Computed values

Formula; Case; Method; Remark; Result
MoO2Cl on Mo(111); -; rev-vdW-DF2; -; "ΔE_ZPE upon adsorption 0.03 eV; adsorbate net charge from Bader charge analysis -1.85 e; work function change upon adsorption at one adsorbate per 1.2 nm² 0.34 eV; ω_max of the adsorbate (harmonic) 545 1/cm"
c-C5H6 adsorbate on the (111) facet of Ir; -; rev-vdW-DF2; -; "ΔE_ZPE upon adsorption 0.05 eV; adsorbate net charge from Bader charge analysis -0.12 e; work function change upon adsorption at one adsorbate per 1.03 nm² -0.92 eV; ω_max of the adsorbate (harmonic) 3081 1/cm"
Ru(C6H6)(chd) adsorbed on Ru(10-15); chd: 1,3-cyclohexadiene; rev-vdW-DF2; some starts fell apart, so it may be short-lived; "ΔE_ZPE upon adsorption -0.19 eV; adsorbate net charge from Bader charge analysis -0.60 e; work function change upon adsorption at one adsorbate per 1.69 nm² -0.88 eV; ω_max of the adsorbate (harmonic) 3074 1/cm"
Al(CH3CH(CH2)CH3)2(acac) adsorbed on Al-terminated θ-CuAl2(001); acac: acetylacetonate; rev-vdW-DF2; -; "ΔE_ZPE upon adsorption -0.02 eV; adsorbate net charge from Bader charge analysis -1.75 e; work function change upon adsorption at one adsorbate per 1.83 nm² -0.21 eV; ω_max of the adsorbate (harmonic) 3056 1/cm"